| formula | symmetry | system | theory | remark | result |
|---|---|---|---|---|---|
| the gas-phase dissociation Si(OH)(OtBu)2 → Si(OtBu)2 + OH | - | - | r²SCAN-D4//ωB97X-D3(BJ) | not checked against measurements | bond dissociation energy at 0 K 3.64 eV |
| gaseous Ru(MeCp)2 | - | name: bis(methylcyclopentadienyl)ruthenium | binary-encounter-Bethe (BEB) theory on Hartree-Fock orbitals with an ωB97M-V threshold | not checked against measurements; Hartree-Fock's electronic state may differ from DFT's | peak total electron-impact ionization cross section 32.7 Å²; electron energy at the peak of the ionization cross section 74 eV |
| gaseous GeMeCl3⁺ | - | doublet, cation of: trichloro(methyl)germane | ωB97X-D3(BJ) | - | Hirshfeld charge on the Ge atom 0.52 e; Hirshfeld charge on the methyl ligand 0.33 e; Hirshfeld charge on each Cl atom 0.05 e; Hirshfeld spin population on the Ge atom 0.14; Hirshfeld spin population on the methyl ligand 0.60; Hirshfeld spin population on each Cl atom 0.09 |
| Cu self-diffusion in bulk fcc Cu | - | - | DFT (r2SCAN) | this method missed its lab check | formation energy of the Cu vacancy 1.16 eV; formation energy of the Cu self-interstitial 3.50 eV |
| [SiF4(H2O)2] in water | - | octahedral, singlet | ωB97M-V/SMD//B3LYP-D4 with 12 explicit outer waters | - | total intrinsic atomic orbital charge on the outer waters 0.32 e |
| amorphous HfO2 with 6.7 OH per nm² | - | reaction O-H* + Hf(NMe2)4 → O-Hf(NMe2)3* + HNMe2 (Hf(NMe2)4 = tetrakis(dimethylamido)hafnium) at a full inhibitor layer of trimethoxy(propyl)silane (bound by Si(nPr)(OMe)3 + H* → SiC5H13O2* + CH4O; 2.5 per nm²), less one molecule per cell,, 1.19 nm² cell | r²SCAN+rVV10 | not checked against measurements; one patch of a glass that a learned potential made | reaction energy (from the separated reactants to the adsorbed products) -0.89 eV; reaction energy (from the separated reactants to the separated products) -0.34 eV |
| the reaction Ti(N(CH3)2)3* → Ti(N(CH3)2)2* + N(CH3)2* on Al-terminated Al3Ti(110) | - | - | optB88-vdW//rev-vdW-DF2 | this method puts whole depositions too far uphill | reaction energy (each species adsorbed separately) -0.10 eV |
| PtSi | Pnma | randomly placed interstitial O atoms, 6.0 per 100 lattice sites, atoms at rest, averaged over directions | LDA + Kubo-Greenwood on PBEsol geometries | not checked against measurements; the perfect host distorts too; part may come from the host's own distortion; many defects may have changed form on relaxing | residual resistivity 171 μΩ cm; residual resistivity per defect concentration 28 μΩ cm per % of sites |
| bare platinum(111) | - | reaction Hf(NMe2)4 → C8H23HfN4* + H* (by C-H scission; Hf(NMe2)4 = tetrakis(dimethylamido)hafnium) at a full inhibitor layer of (dimethylamino)trimethylsilane (bound by SiMe3(NMe2) → SiC5H14N* + ½ H2; 1.8 per nm²), less one molecule per cell,, 1.67 nm² cell | rev-vdW-DF2//r²SCAN+rVV10 | not checked against measurements | transition-state energy (relative to the separated reactants) -1.91 eV; activation barrier (from the adsorbed state) 0.72 eV; shift of the transition-state energy by the inhibitor (inhibited less uninhibited surface, each at its best site) 0.85 eV; reaction energy (from the separated reactants to the adsorbed products) -2.67 eV |
| gaseous (di-sec-butylamino)silane (SiH3(NsBu2)) | - | C atom (bonded to 2 H and 2 C; one of 2 alike), isolated molecule | r²SCAN+rVV10 | - | shortest bond length C-H 1.09 Å; longest bond length C-H 1.10 Å; shortest bond length C-C 1.52 Å; longest bond length C-C 1.53 Å |
| reaction RhCp(CO)2* → Rh(CO)2* + (Cp)* on Rh(111) precovered with 5.1 H per nm² | - | 1.57 nm² cell | harmonic transition-state theory on RPBE//rev-vdW-DF2 | only an estimate, as no saddle converged; may be too fast, as any rise to the separated fragments isn't counted; DFT didn't follow the whole path | log10 of the forward rate constant in s⁻¹ (200 °C) 2.6; log10 of the forward rate constant in s⁻¹ (300 °C) 4.4; log10 of the forward rate constant in s⁻¹ (400 °C) 5.6; log10 of the reaction probability per collision from the gas (300 °C, if the layer doesn't block it) -2.6 |
| a 6-atom In cluster on bare ZrN(100) | - | unreacted with the surface | DFT (PBEsol) | the same calculation in r2SCAN+rVV10 missed its lab check | energy of the heaped or upright form less the flat-lying form 0.59 eV |
| non-crystalline InGaZnO4 | - | In atom (with a share of the trapped electrons; neighbours O at 2.15, 2.20 and 2.22 Å; nearest metal In at 2.85 Å; 2.95 Å from the defect) at interstitial H (charge -1; as a hydroxyl; nearest metals Ga at 2.7 Å, In at 2.8 Å, In at 2.8 Å, Zn at 2.9 Å and In at 2.9 Å) | r²SCAN ΔSCF | not checked against measurements; a learned potential made the glass; it may ionize in a larger cell; metals trap two of the electrons, and in HSE06 such forms are almost never as stable as charge +1; without the cell's charged background, about 0.2 eV higher per unit of positive charge | core-level In 3d binding-energy shift (relative to its element's mean in the defect-free film) -0.84 eV |
| reaction Ir(CH2CHCHCH2)(Cp)* + O* → Ir(cyclo[CCHCHCHCH])(CH2CHCHCH2)* + OH* on Ir(111) | - | - | harmonic transition-state theory on optB88-vdW//rev-vdW-DF2 | the same calculation in rev-vdW-DF2 missed its lab check on barriers; a lower path, on which other bonds change too, may exist | log10 of the forward rate constant in s⁻¹ (200 °C, per site at unit coverages) 6.1; log10 of the forward rate constant in s⁻¹ (300 °C, per site at unit coverages) 7.4; log10 of the forward rate constant in s⁻¹ (400 °C, per site at unit coverages) 8.4; log10 of the backward rate constant in s⁻¹ (300 °C, per site at unit coverages) -15.0 |
| OH-covered amorphous SiO2 (4.1 nm⁻²) | - | etch step (*O)SiF3 + HF(g) + HF(g) → *OH + HF(g) + SiF4(g) (HF breaking the last Si-O back bond, with a second HF as the proton's relay; once the site has reacted with 2 HF), at a site where one Si atom starts bonded to F at 1.57, F at 1.57, F at 1.57, O at 1.59 Å, 1.45 nm² cell | transition-state theory on HSE06-D3(BJ)//r²SCAN+rVV10 | r2SCAN+rVV10 missed its lab check on barriers; a higher saddle may lie on the way; a lower path may exist; one patch of a glass that a learned potential made; one site of one small amorphous model; the surface is metastable, as it has a lower form | log10 of the rate constant of crossing the barrier in s⁻¹ (from the adsorbed state, 25 °C) -11.7; log10 of the rate constant of crossing the barrier in s⁻¹ (from the adsorbed state, 250 °C) -1.8; log10 of the rate constant of crossing the barrier in s⁻¹ (from the adsorbed state, 600 °C) 3.5 |
| gas-phase ion-pair formation e⁻ + ZrCpBr3 → ZrCpBr2⁺ + Br⁻ + e⁻ | - | - | PBE0-D3(BJ)//ωB97X-D3(BJ) | not checked against measurements | thermochemical threshold energy at 0 K 7.58 eV |
| gaseous PH | - | name: phosphorus monohydride | B2GP-PLYP-D3(BJ)//ωB97X-D3(BJ) | not checked against measurements | vertical ionization energy 10.06 eV; adiabatic ionization energy 10.06 eV; vertical electron affinity 0.89 eV; adiabatic electron affinity 0.90 eV; anion vertical detachment energy 0.90 eV |
| dissociation step *CHCHCH → *C2H2 + *CH on the Al-terminated (001) facet of theta-phase CuAl2 | - | - | harmonic transition-state theory on rev-vdW-DF2 | this method missed its lab check on barriers; a much lower path may exist | log10 of the forward rate constant in s⁻¹ (200 °C) -3.3; log10 of the forward rate constant in s⁻¹ (300 °C) -0.5; log10 of the forward rate constant in s⁻¹ (400 °C) 1.5; log10 of the backward rate constant in s⁻¹ (300 °C, per site at unit coverages) -0.4 |
| SiHI3 adsorbed on Si-terminated NbSi2(10-12) | - | - | rev-vdW-DF2 | an adsorbate has partly split; some starts fell apart, so it may be short-lived | zero-point energy change on adsorption -0.02 eV; net Bader charge on the adsorbate -0.70 e; work function change on adsorption (one adsorbate per 1.53 nm²) -0.50 eV; highest harmonic wavenumber of the adsorbate 2057 cm-1 |
| bare ruthenium(0001) | - | reaction Hf(NMe2)4 → C8H23HfN4* + H* (by C-H scission; Hf(NMe2)4 = tetrakis(dimethylamido)hafnium) at a full inhibitor layer of butylamine (bound by BuNH2 → C4H10N* + ½ H2; 2.5 per nm²), less one molecule per cell,, 1.57 nm² cell, gas at 10 Pa | transition-state theory on r²SCAN+rVV10 | not checked against measurements; assumes that the H is carried off; with estimated vibrations | log10 of the net rate per site in s⁻¹, ignoring competing reactions (150 °C) 4.1; log10 of the net rate per site in s⁻¹, ignoring competing reactions (250 °C) 4.1; log10 of the net rate per site in s⁻¹, ignoring competing reactions (350 °C) 4.0 |
| P substituting for Al at the coincidence interface of Al-terminated θ-CuAl2(001) with TiN(001) | - | one solute atom per 0.72 nm², matched at 1:4 surface cells, rotated by 0°, TiN strained by 0.3% and 0.3% | RPBE | the same calculation in r2SCAN missed its lab check; an idealized interface, with no sites tried inside the TiN | Rice-Wang change in the work of separation per solute atom (negative if embrittling) (solute on the TiN fracture surface) 0.48 eV |
| Rh2Si | Pnma | paired Rh and Si vacancies | DFT (r2SCAN) | not checked against measurements | binding energy (positive if they attract) (Si vacancy and Rh vacancy) 0.12 eV |
| fluorinated m-ZrO2(-111) with 18.0 F/nm² | - | reaction Zr* + 4 F* + 2 CH4(g) → Zr vacancy + ZrF2(CH3)2(g) + 2 HF(g) at a top Zr atom (originally bonded to already come out onto the surface, 6.4 Å from its site, and has 6 F), in a rebuilt form of the surface, 1.33 nm² cell | RPBE//r²SCAN+rVV10 | r2SCAN+rVV10 missed its lab check on which materials etch; the surface has many rebuilt forms, and lower ones may exist; the surface is metastable, as it has a lower form | overall reaction energy per atom removed 5.65 eV |
| wz-AlN:Zn,Ti with 12.5% Zn and 12.5% Ti as percentages of all cation sites | - | stress-free, one quasi-random Al36Zn6Ti6N48 cell, uniform polarization reversal through the layered hexagonal structure | HSE06 on r²SCAN+rVV10 geometries | not checked against measurements | switching barrier 158.5 meV per formula unit |
| h-BN-like AlN constrained to flat layers with 16.7% cation-site Sc forming continuous columns along [0001] | - | stress-free, Al40Sc8N48 cell | r²SCAN+rVV10 | not checked against measurements | energy relative to the wurtzite phase 165.7 meV per formula unit |
| Si | Fd-3m | cleavage on the (211) plane, a cut that shares one atomic plane's atoms between the two sides, reconstructed in a cell of 3.85 × 18.84 Å | PBEsol on rescaled r²SCAN geometries | not checked against measurements; may depend on the slab's thickness; the slab may have begun to change phase, so it may depend on the thickness; may be of another magnetic state | relaxed work of separation (both faces together, for the lowest structure found in r2SCAN) 2.84 J/m² |
| Ba-substituted perovskite SrTiO3 (4 Ba on Sr sites per 8 formula units) | - | one quasi-random cell, (001) film clamped to the lattice of SrRuO3, space group P42mc | r²SCAN+rVV10 | not checked against measurements; for one orientation of the dopants | largest displacement of O from its ideal site 0.07 Å |
| AlTi | P4/mmm | F_i defect, most stable site, F next to 1 Al and 4 Ti, F taken from F2 gas | PBEsol on rescaled r²SCAN geometries | not checked against measurements; run without spin, though r2SCAN would give the crystal moments | solution energy (without zero-point energy) -1.90 eV; solution energy (with zero-point energy from r2SCAN) -1.86 eV |
| splitting of adsorbed Ta(NH)I into adsorbed TaNI and one hydrogen adatom on the nitrogen-terminated (10-11) plane of epsilon-phase TaN | - | - | rev-vdW-DF2 | this method puts whole depositions too far uphill | reaction energy (each species adsorbed separately) -0.69 eV |
| β-Si3N4 | P63/m | Mg on Si's site next to Si on N's site, charge +1, Cs symmetry, local vibrational mode: the only one, mostly of atoms other than the defect's Si, in a phonon gap | RPBE at r²SCAN's lattice | its lab check passed, but had no case like this | harmonic wavenumber 791 cm-1 |
| a-InGaZnO (In:Ga:Zn = 2:1:1) | - | In atom (bonded to 5 O at 2.09 to 2.21 Å), defect-free, quenched sample 7 | HSE06 on r²SCAN geometries | such values missed their lab check, which had only other elements; a learned potential made the glass; the sign means little, as η is near 1 | quadrupole coupling C_Q of ¹¹⁵In -96 MHz |
| gaseous Ga(OAc) | - | name: (acetato)gallium | ωB97X-D3(BJ) | - | zero-point energy 1.384 eV; lowest harmonic wavenumber 47 cm-1; highest harmonic wavenumber 3194 cm-1 |